Calculated properties

RPBE//r²SCAN+rVV10 predicts that initially bare Mo(211), after adsorbing 12.4 S per nm² (0.97 nm² cell) (remark: a rebuilt layer, which a real surface needn't reach; r2SCAN+rVV10 missed its lab check on level shifts; r2SCAN+rVV10's magnetism here may be an artefact) has a WF of 4.95 eV and a ΔWF vs. unmodified surface of 1.02 eV.
r²SCAN predicts that a free-standing (100) nanofilm (thickness 0.2 nm) of cubic Nb3Al [#223] (1 atomic layer, both faces Al/Nb-terminated) (remark: this method missed its lab check on elements' work functions; magnetic here, unlike the bulk, perhaps spuriously) has a Φ of 3.95 eV.